First-principles data

Within Stillinger-Weber (force field), Hg2Zn2TeSSe2 (P3m1) (3 + 3 superlattice) is found to have a G$_{VRH}$ of 24.30 GPa and a Young's modulus E in the Hill approximation of 65.06 GPa.
Ta$_{2}$AsP (Imm2) was studied in SevenNet-0 (machine-learned potential), where its G$_{VRH}$ equals 59.54 GPa, its Young's modulus E in the Hill approximation equals 160.5 GPa and its highest Γ-point phonon frequency of the simulation cell equals 331.2 1/cm.
Pb$_{2}$CSi (P-4m2) was studied in PET-OMAD-S (machine-learned potential), where its G$_{VRH}$ equals 28.26 GPa, its Young's modulus E in the Hill approximation equals 73.62 GPa, its C11 equals 104.3 GPa, its C12 equals 32.49 GPa, its C13 equals 50.02 GPa and its C33 equals 85.56 GPa.
Cu$_{2}$ScGaO$_{4}$ (P-6m2) (2 + 2 superlattice) was studied in SevenNet-l3i5 (machine-learned potential), where its G$_{VRH}$ equals 46.76 GPa, its Young's modulus E in the Hill approximation equals 126.6 GPa, its Poisson's ratio ν$_{H}$ in the Hill approximation equals 0.354, its speed of sound (longitudinal, polycrystalline) equals 6.297 km s⁻¹, its S-wave velocity of the polycrystalline material equals 2.997 km s⁻¹ and its Θ$_{D}$ (elastic) equals 436.1 K.
Within PET-OMat-S (machine-learned potential), BAlSbAs (Pm) (1 + 1 superlattice) is found to have a G$_{VRH}$ of 33.19 GPa and a Young's modulus E in the Hill approximation of 85.62 GPa.
Within PET-OMAD-S (machine-learned potential), AlSb is found to have a G$_{VRH}$ of 29.40 GPa, a Young's modulus E in the Hill approximation of 73.12 GPa, a C11 of 74.40 GPa, a C12 of 34.00 GPa and a C44 of 37.82 GPa. In experiments on it, the shear modulus is 33 GPa (polycrystal, 298 K), the Young's modulus is 83 GPa (polycrystal, 298 K), the C11 is 88.34 GPa (zinc blende, 296 K, ultrasound), the C12 is 44.27 GPa (single crystal, 300 K) and the C44 is 41.6 GPa (300 K).
YInN2 (R-3m) was studied in PET-MAD-S 1.6 (machine-learned potential), where its G$_{VRH}$ equals 84.44 GPa, its Young's modulus E in the Hill approximation equals 219.9 GPa, its C11 equals 334.2 GPa, its C12 equals 121.4 GPa, its C13 equals 106.2 GPa and its C33 equals 330.1 GPa.
Within PET-OMAD-S+D3(BJ) (machine-learned potential), LiGaSeS (P2/c) (2 + 2 superlattice) is found to have a G$_{VRH}$ of 30.26 GPa, a Young's modulus E in the Hill approximation of 77.82 GPa, a Poisson's ratio ν$_{H}$ in the Hill approximation of 0.286, a speed of sound (longitudinal, polycrystalline) of 4.654 km s⁻¹, a S-wave velocity of the polycrystalline material of 2.549 km s⁻¹ and a Θ$_{D}$ (elastic) of 330.9 K.
Within MACE-MPA-0 (machine-learned potential), CsCaYTe$_{3}$ (Cmcm) is found to have a G$_{VRH}$ of 8.30 GPa, a Young's modulus E in the Hill approximation of 21.27 GPa, a Poisson's ratio ν$_{H}$ in the Hill approximation of 0.282, a speed of sound (longitudinal, polycrystalline) of 2.522 km s⁻¹, a S-wave velocity of the polycrystalline material of 1.390 km s⁻¹ and a Θ$_{D}$ (elastic) of 133.2 K.
Within PET-OMAD-S (machine-learned potential), Be$_{2}$YNbSiGe (P-3m1) (2 + 2 superlattice) is found to have a G$_{VRH}$ of 110.4 GPa, a Young's modulus E in the Hill approximation of 257.6 GPa, a C11 of 291.0 GPa, a C12 of 73.22 GPa, a C13 of 53.61 GPa and a C33 of 227.6 GPa.
Within DFT (PBEsol), BaAgAs (P63/mmc) is found to have a G$_{VRH}$ of 32.72 GPa, a Young's modulus E in the Hill approximation of 81.25 GPa, a C11 of 117.0 GPa, a C12 of 37.83 GPa, a C13 of 28.91 GPa and a C33 of 66.71 GPa.
Within SevenNet-0 (machine-learned potential), ThGeTe (I4/mmm) is found to have a G$_{VRH}$ of 28.00 GPa, a Young's modulus E in the Hill approximation of 74.44 GPa, a C11 of 115.6 GPa, a C12 of 54.19 GPa, a C13 of 58.97 GPa and a C33 of 85.24 GPa.
Al$_{2}$SbAs (Pmc2$_{1}$) (1 + 1 superlattice) was studied in PET-OMat-S (machine-learned potential), where its G$_{VRH}$ equals 32.14 GPa, its Young's modulus E in the Hill approximation equals 81.43 GPa, its Poisson's ratio ν$_{H}$ in the Hill approximation equals 0.267, its Vickers hardness H$_{V}$ from an empirical formula equals 4.853 GPa, its speed of sound (longitudinal, polycrystalline) equals 5.093 km s⁻¹ and its S-wave velocity of the polycrystalline material equals 2.872 km s⁻¹.
rock salt ScN was studied in DFT (PBE), where its G$_{VRH}$ equals 155.6 GPa, its Young's modulus E in the Hill approximation equals 370.3 GPa, its C11 equals 385.6 GPa, its C12 equals 105.6 GPa, its C44 equals 167.0 GPa and its Poisson's ratio ν$_{H}$ in the Hill approximation equals 0.190.
Within PET-OMAD-S (machine-learned potential), zinc-blende GaAs (F-43m) is found to have a G$_{VRH}$ of 37.44 GPa, a Young's modulus E in the Hill approximation of 93.90 GPa, a C11 of 96.98 GPa, a C12 of 46.94 GPa, a C44 of 49.05 GPa and a Poisson's ratio ν$_{H}$ in the Hill approximation of 0.254. When it is measured, the shear modulus is 48.8 GPa (zincblende, isotropic polycrystal average), the Young's modulus is 116 GPa, the C11 is 118.1 GPa, the C12 is 53.72 GPa (β-ZnS type, single crystal, 298 K), the C44 is 59.6 GPa (cubic, 298 K) and the Poisson's ratio is 0.29 (sphalerite).
Within PET-OMat-S (machine-learned potential), Ni$_{2}$Cu$_{2}$AlIn (P3m1) (1 + 1 superlattice) is found to have a G$_{VRH}$ of 37.48 GPa, a Young's modulus E in the Hill approximation of 101.3 GPa, a C11 of 146.1 GPa, a C12 of 92.12 GPa, a C13 of 87.20 GPa and a C33 of 214.4 GPa.
Pt$_{2}$GeSi (Pmc2$_{1}$) was studied in MACE-MPA-0 (machine-learned potential), where its G$_{VRH}$ equals 52.49 GPa, its Young's modulus E in the Hill approximation equals 142.5 GPa, its highest Γ-point phonon frequency of the simulation cell equals 357.6 1/cm, its Poisson's ratio ν$_{H}$ in the Hill approximation equals 0.357, its speed of sound (longitudinal, polycrystalline) equals 4.303 km s⁻¹ and its S-wave velocity of the polycrystalline material equals 2.028 km s⁻¹.
Within DFT (r2SCAN), zinc blende AlP is found to have a G$_{VRH}$ of 52.01 GPa, a Young's modulus E in the Hill approximation of 131.1 GPa, a C11 of 137.9 GPa, a C12 of 67.45 GPa, a C44 of 67.57 GPa and a Poisson's ratio ν$_{H}$ in the Hill approximation of 0.260.
BaAgBi (P6$_{3}$/mmc) was studied in DFT (PBEsol), where its G$_{VRH}$ equals 24.77 GPa, its Young's modulus E in the Hill approximation equals 61.47 GPa, its C11 equals 94.09 GPa, its C12 equals 35.80 GPa, its C13 equals 20.90 GPa and its C33 equals 44.10 GPa.
Within PET-MAD-S 1.6 (machine-learned potential), InGaB$_{2}$P$_{2}$Sb$_{2}$ (P3m1) (1 + 1 superlattice) is found to have a G$_{VRH}$ of 49.39 GPa, a Young's modulus E in the Hill approximation of 123.5 GPa, a C11 of 159.5 GPa, a C12 of 49.49 GPa, a C13 of 27.98 GPa and a C33 of 213.5 GPa.
GeSSe (P3m1) was studied in PET-MAD-S 1.6+D3(BJ) (machine-learned potential), where its G$_{VRH}$ equals 19.54 GPa, its Young's modulus E in the Hill approximation equals 50.30 GPa, its C11 equals 129.0 GPa, its C12 equals 55.04 GPa, its C13 equals 12.65 GPa and its C33 equals 32.50 GPa.
TaMoW6 (R-3m) (1 + 1 superlattice) was studied in PET-OMAD-S (machine-learned potential), where its G$_{VRH}$ equals 108.9 GPa, its Young's modulus E in the Hill approximation equals 288.7 GPa, its C11 equals 421.1 GPa, its C12 equals 204.1 GPa, its C13 equals 201.2 GPa and its C33 equals 426.0 GPa.
Cs2SnPbCl6 (P4/mmm) (1 + 1 superlattice) was studied in PET-OMat-S (machine-learned potential), where its G$_{VRH}$ equals 9.32 GPa, its Young's modulus E in the Hill approximation equals 24.50 GPa, its Poisson's ratio ν$_{H}$ in the Hill approximation equals 0.315, its speed of sound (longitudinal, polycrystalline) equals 3.082 km s⁻¹, its S-wave velocity of the polycrystalline material equals 1.602 km s⁻¹ and its Θ$_{D}$ (elastic) equals 160.5 K.
ZnHgSTe (P3m1) was studied in Stillinger-Weber (force field), where its G$_{VRH}$ equals 23.80 GPa, its Young's modulus E in the Hill approximation equals 63.61 GPa, its C11 equals 98.55 GPa, its C12 equals 50.93 GPa, its C13 equals 45.22 GPa and its C33 equals 102.1 GPa.
Within EAM (force field), AgPb (P4/nmm) (2 + 2 superlattice) is found to have a G$_{VRH}$ of 14.62 GPa, a Young's modulus E in the Hill approximation of 40.50 GPa, a Poisson's ratio ν$_{H}$ in the Hill approximation of 0.385, a speed of sound (longitudinal, polycrystalline) of 2.659 km s⁻¹, a S-wave velocity of the polycrystalline material of 1.148 km s⁻¹ and a Θ$_{D}$ (elastic) of 134.6 K.
Within PET-MAD-S 1.6 (machine-learned potential), Cd$_{3}$ZnS$_{2}$Te$_{2}$ (Pm) is found to have a G$_{VRH}$ of 16.50 GPa, a Young's modulus E in the Hill approximation of 44.31 GPa, a highest Γ-point phonon frequency of the simulation cell of 267.8 1/cm, a Poisson's ratio ν$_{H}$ in the Hill approximation of 0.343, a speed of sound (longitudinal, polycrystalline) of 3.617 km s⁻¹ and a S-wave velocity of the polycrystalline material of 1.768 km s⁻¹.
Th$_{2}$N$_{2}$BrCl (P4mm) (1 + 1 superlattice) was studied in DFT (r2SCAN), where its G$_{VRH}$ equals 39.19 GPa, its Young's modulus E in the Hill approximation equals 97.61 GPa, its Poisson's ratio ν$_{H}$ in the Hill approximation equals 0.245, its speed of sound (longitudinal, polycrystalline) equals 3.777 km s⁻¹, its S-wave velocity of the polycrystalline material equals 2.194 km s⁻¹ and its Θ$_{D}$ (elastic) equals 264.2 K.
Pb$_{4}$GeCSn$_{2}$ (P-4m2) (1 + 1 superlattice) was studied in PET-OMAD-S (machine-learned potential), where its G$_{VRH}$ equals 11.57 GPa, its Young's modulus E in the Hill approximation equals 31.82 GPa, its C11 equals 51.56 GPa, its C12 equals 37.57 GPa, its C13 equals 36.79 GPa and its C33 equals 55.47 GPa.
Within PBEsol+D3(BJ), In$_{2}$PAs (P-4m2) is found to have a G$_{VRH}$ of 29.18 GPa, a Young's modulus E in the Hill approximation of 75.98 GPa, a C11 of 110.2 GPa, a C12 of 30.64 GPa, a C13 of 51.11 GPa and a C33 of 88.31 GPa.
TiCrN$_{2}$ (P4/mmm) (1 + 1 superlattice) was studied in MACE-MPA-0 (machine-learned potential), where its G$_{VRH}$ equals 87.03 GPa, its Young's modulus E in the Hill approximation equals 229.3 GPa, its Poisson's ratio ν$_{H}$ in the Hill approximation equals 0.318, its speed of sound (longitudinal, polycrystalline) equals 7.355 km s⁻¹, its S-wave velocity of the polycrystalline material equals 3.802 km s⁻¹ and its Θ$_{D}$ (elastic) equals 613.4 K.
Within PET-MAD-S 1.6+D3(BJ) (machine-learned potential), CsK3Cd2Hg2Sb4 (P2/m) (2 + 2 superlattice) is found to have a G$_{VRH}$ of 17.66 GPa and a Young's modulus E in the Hill approximation of 42.90 GPa.
Within MACE-MPA-0 (machine-learned potential), WCs$_{2}$Br$_{3}$Cl$_{3}$ (R$\bar{3}$m) (2:2 superlattice) is found to have a G$_{VRH}$ of 4.08 GPa, a Young's modulus E in the Hill approximation of 9.98 GPa, a Poisson's ratio ν$_{H}$ in the Hill approximation of 0.224, a speed of sound (longitudinal, polycrystalline) of 1.677 km s⁻¹, a S-wave velocity of the polycrystalline material of 1.000 km s⁻¹ and a Θ$_{D}$ (elastic) of 99.81 K.